r²SCAN gives HfZrPdAu in P4mm a real part of the dielectric constant at a wavelength of 633 nm of 3.7 and an imaginary dielectric function ε_2(633 nm) of 14.

r²SCAN predicts that La2PtSn3 in Cm has a real part of the dielectric constant at a wavelength of 633 nm of 0.10 and an imaginary dielectric function ε_2(633 nm) of 24.

r²SCAN predicts that Mg6Pd2Bi in Immm has a real part of the dielectric constant at a wavelength of 633 nm of -14 and an imaginary dielectric function ε_2(633 nm) of 17.

r²SCAN predicts that Zr2NbIn in P4/mmm has a real part of the dielectric constant at a wavelength of 633 nm of 5.5 and an imaginary dielectric function ε_2(633 nm) of 17.

r²SCAN predicts that Sc5NiRh4 in P4/mmm has a real part of the dielectric constant at a wavelength of 633 nm of -5.5 and an imaginary dielectric function ε_2(633 nm) of 9.9.

r²SCAN predicts that La2Co3RuP4 in P-4m2 has a real part of the dielectric constant at a wavelength of 633 nm of 1.8 and an imaginary dielectric function ε_2(633 nm) of 20.

r²SCAN predicts that IrCu2Zn6 in P-3m1 has a real part of the dielectric constant at a wavelength of 633 nm of -13 and an imaginary dielectric function ε_2(633 nm) of 23.

r²SCAN gives Ba2Pd4CuGe3 in P-4m2 a real part of the dielectric constant at a wavelength of 633 nm of -5.2 and an imaginary dielectric function ε_2(633 nm) of 11.

r²SCAN predicts that LiScPd2 in P4/mmm has a real part of the dielectric constant at a wavelength of 633 nm of -5.1 and an imaginary dielectric function ε_2(633 nm) of 14.

r²SCAN gives LaCu3Zn2 in P6/mmm a real part of the dielectric constant at a wavelength of 633 nm of -9.6 and an imaginary dielectric function ε_2(633 nm) of 9.2.

r²SCAN gives Rh2ZnSi in Fm-3m a real part of the dielectric constant at a wavelength of 633 nm of 3.9 and an imaginary dielectric function ε_2(633 nm) of 14.

r²SCAN predicts that HoPtSn in P-62m has a real part of the dielectric constant at a wavelength of 633 nm of 3.0 and an imaginary dielectric function ε_2(633 nm) of 23.

r²SCAN predicts that YAu2Al3 in C2/m has a real part of the dielectric constant at a wavelength of 633 nm of -0.21 and an imaginary dielectric function ε_2(633 nm) of 18.

r²SCAN predicts that Zr4Ga2CN in P-3m1 has a real part of the dielectric constant at a wavelength of 633 nm of 3.0 and an imaginary dielectric function ε_2(633 nm) of 22.

r²SCAN predicts that Sc3Ru2PdIn3 in P-62m has a real part of the dielectric constant at a wavelength of 633 nm of 1.7 and an imaginary dielectric function ε_2(633 nm) of 17.

r²SCAN gives CaPdGa4 in Cmcm a real part of the dielectric constant at a wavelength of 633 nm of -12 and an imaginary dielectric function ε_2(633 nm) of 25.